DFT results

Calculations on La,Ta-codoped polar orthorhombic HfO2 (Pca2₁) with 6.25% La and 6.25% Ta on the cation sites ((001) layer under equibiaxial strain of -2%, one Hf28La2Ta2O64 special quasi-random cell, domain-wall-free polarization reversal through the tetragonal phase) with r2SCAN+rVV10 (remark: not checked against measurements) yield a barrier height for polarization switching of 66.3 meV per formula unit, an E_reversed − E_initial (dopants fixed in place) of -6.9 meV per formula unit and a P_s along c (ΔP/2) of 57.6 μC/cm².